Calculated properties

According to PET-OMAD-S+D3(BJ) (machine-learned potential), tetragonal Y2Sc4GaN7 in I4mm has a lowest ω_opt(Γ) (< 0 if imaginary) of -154.5 cm-1. According to Stillinger-Weber (force field), 10H-ZnS (+3% [11-20] uniaxial strain) has a strain-induced change in total energy of 3.456 meV atom⁻¹ and a tension-positive uniaxial stress of 2.077 GPa. At the GGA-PBEsol level, tetragonal Pb2HfRuO6 in P4/mmm shows a heat of formation of -1.74 eV atom⁻¹. At the GGA-PBEsol level, trigonal ordered Mg0.25Cd0.75O in P3m1 (remark: doubtful: the gap is so narrow that the bands may be crossed or inverted) shows a computed band gap of 0.10 eV.